Computed values

According to r²SCAN, Nb3Ni2Si [#227] has a magnetic moment per atom of 0.00 μ_B/atom.
According to r2SCAN+D4, (POCl3)(Cl2) [#11] has a magnetic moment per atom of 0.00 μ_B/atom.
According to r2SCAN+U+rVV10, Cs3MnBr5 [#140] (remark: the magnetic order is undecided) has a magnetic moment per atom of 0.56 μ_B/atom.
According to r2SCAN+rVV10, Th3U2Pd2Pt13 [#12] (remark: the magnetic order is undecided) has a magnetic moment per atom of 0.24 μ_B/atom.